Simulation summary

- the reaction OOH* → OH* + O* on Ru(0001): RPBE//rev-vdW-DF2 (remark: a bond is so stretched that an adsorbate may be little more than its pieces; the path may not begin at the reactant's pose; no saddle was found on the path) activation energy along the proposed path, from the adsorbed reactant 0.00 eV
- AlH<sub>2</sub>(ads) → AlH(ads) + H(ads) on Al-terminated γ-TiAl(110): optB88-vdW//rev-vdW-DF2 (remark: the same calculation in rev-vdW-DF2 missed its lab check; no saddle was found on the path) activation energy along the proposed path, from the adsorbed reactant 0.06 eV
- reaction Ir(cyclo[CCH2CH2CHCHCH2CH2CH])(EtCp)* → Ir(EtCp)* + cyclo[CCH2CH2CHCHCH2CH2CH]* on Ir(111): optB88-vdW//rev-vdW-DF2 (remark: the same calculation in rev-vdW-DF2 missed its lab check; no saddle was found on the path) activation energy along the proposed path, from the adsorbed reactant 1.33 eV
- the reaction C2H2* → 2 CH* on Rh(111) precovered with 4.0 C per nm², 1.01 nm² cell: rev-vdW-DF2 (remark: this method missed its lab check on clean surfaces' barriers; the barrier may be far too high, as the top wasn't joined to the reactant; no saddle, as the path falls straight to the products) activation energy along the proposed path, from the adsorbed reactant 0.74 eV, maximum of the proposed path's energy profile (separately adsorbed products set to zero) 0.92 eV
- the reaction SiH2CH3* → SiHCH3* + H* on Si-terminated IrSi(011) (axes b < a < c): RPBE//rev-vdW-DF2 (remark: no saddle was found on the path) activation energy along the proposed path, from the adsorbed reactant 0.27 eV
- *MoOCl<sub>4</sub> → *MoOCl<sub>3</sub> + *Cl on Mo(110) predosed with oxygen to 6.2 atoms nm⁻², supercell area of 1.12 nm²: optB88-vdW//rev-vdW-DF2 (remark: the same calculation in rev-vdW-DF2 missed its lab check on clean surfaces' barriers; an adsorbed state may be short-lived; it may split as it lands; no saddle, as the path falls straight to the products) activation energy along the proposed path, from the adsorbed reactant 0.11 eV
- the reaction MoCl3* → MoCl2* + Cl* on Si-terminated hexagonal MoSi2(10-11): rev-vdW-DF2 (remark: this method missed its lab check; the surface itself rearranges; no saddle, as the path falls straight to the products) activation energy along the proposed path, from the adsorbed reactant 0.29 eV
- reaction of adsorbed Ti(NH)Cl to give adsorbed Ti(HCl)N on a slab of TiN(100) terminated by N/Ti: RPBE//rev-vdW-DF2 (remark: probably too high; no saddle, and the path may rise further; a reactant or product has no intact minimum) activation energy along the proposed path, from the adsorbed reactant 2.74 eV
- the reaction Al(C2H5)(EtCp)* → Al(EtCp)* + C2H5* on Al/Ir-terminated IrAl(110): rev-vdW-DF2 (remark: this method missed its lab check; a much lower path may exist; no saddle was found on the path) activation energy along the proposed path, from the adsorbed reactant 1.10 eV
- splitting of surface-bound SiH<sub>4</sub> into surface-bound SiH<sub>3</sub> and one hydrogen adatom on the Si termination of C54-TiSi<sub>2</sub>(111) precovered with N(CH<sub>3</sub>)<sub>2</sub> at an areal density of 3.7 nm⁻², supercell area of 1.36 nm²: rev-vdW-DF2 (remark: this method missed its lab check on clean surfaces' barriers; an adsorbed state may be short-lived; it may split as it lands; the barrier may be far too high, as the top wasn't joined to the reactant; no saddle, as the path falls straight to the products) activation energy along the proposed path, from the adsorbed reactant 0.49 eV
- the reaction Mo(N(CH3)2)3N* → Mo(N(CH3)2)3* + N* on Mo/N-terminated β-Mo2N(001): r²SCAN+rVV10//rev-vdW-DF2 (remark: the same calculation in rev-vdW-DF2 missed its lab check; no saddle, as the path falls straight to the products) activation energy along the proposed path, from the adsorbed reactant 0.94 eV
- the reaction Ni(CO)4* → Ni(CO)3* + CO* on Al/Ni-terminated NiAl(110) precovered with 2.1 C2H5 per nm², 0.94 nm² cell: rev-vdW-DF2 (remark: this method missed its lab check on clean surfaces' barriers; an adsorbed state may be short-lived; no saddle was found on the path) activation energy along the proposed path, from the adsorbed reactant 0.06 eV
- Al(C<sub>2</sub>H<sub>5</sub>)<sub>2</sub>* → Al(C<sub>2</sub>H<sub>5</sub>)* + C<sub>2</sub>H<sub>5</sub>* on Al-terminated Al<sub>3</sub>Ti(110): RPBE//rev-vdW-DF2 (remark: no saddle, as the path falls straight to the products) activation energy along the proposed path, from the adsorbed reactant 0.09 eV